According to DFT (r2SCAN), hexagonal KZnSb [P6₃/mmc, hexagonal] has a lowest optical phonon frequency at Γ (imaginary shown as negative) of 39.01 cm⁻¹, an average lattice thermal conductivity at 300 K of 3.431 W/(m K), a lattice thermal conductivity in the c direction at 300 K of 0.932 W/(m K) and a directionally averaged lattice thermal conductivity at 300 K without isotope scattering of 3.501 W/(m K).
According to DFT (r2SCAN), tetragonal ZnAl₂Se₄ [P4̄2m, tetragonal] (+0.75% [110] uniaxial strain) has a lowest optical phonon frequency at Γ (imaginary shown as negative) of 87.58 cm⁻¹, a mean electronic dielectric constant ε∞ of 5.683 and a long-wavelength refractive index n∞ averaged over polarisation directions of 2.384.
According to SevenNet-0 (machine-learned potential), Zr2N2Te [P63/mmc] (at 5 GPa) has a lowest optical phonon frequency at Γ (imaginary shown as negative) of 64.52 cm⁻¹.
According to hybrid DFT (HSE06), CoTe5 [P2/m] (remark: doubtful: it relaxed to a cell whose proportions differ from the given one's by over 8%) has a lowest optical phonon frequency at Γ (imaginary shown as negative) of -65.33 cm⁻¹.
According to WC, cubic Rh₃Sn [Pm3̄m, cubic] has a lowest optical phonon frequency at Γ (imaginary shown as negative) of 123.1 cm⁻¹.
At the DFT (r2SCAN) level, hexagonal BaCaTe₂ [P6₃/mmc, hexagonal] shows a lowest optical phonon frequency at Γ (imaginary shown as negative) of 45.17 cm⁻¹, an average lattice thermal conductivity at 300 K of 3.047 W/(m K), a phonon thermal conductivity κph in the plane normal to c at 300 K of 2.890 W/(m K), a lattice thermal conductivity in the c direction at 300 K of 3.362 W/(m K) and a directionally averaged lattice thermal conductivity at 300 K without isotope scattering of 3.104 W/(m K).
At the DFT-PBEsol level, orthorhombic Zr₂TiPt₃GeSi₂ [Imm2, orthorhombic] (shear strain of +2.25% between the [010] and [001] directions) shows a lowest optical phonon frequency at Γ (imaginary shown as negative) of 93.86 cm⁻¹, a mean electronic dielectric constant ε∞ of 17.36 and a long-wavelength refractive index n∞ averaged over polarisation directions of 4.166.
According to DFT (r2SCAN), monoclinic ScTaO₄ [C2/c, monoclinic] (ε_biax = -1.2% in the (001) plane) has a lowest optical phonon frequency at Γ (imaginary shown as negative) of 118.9 cm⁻¹.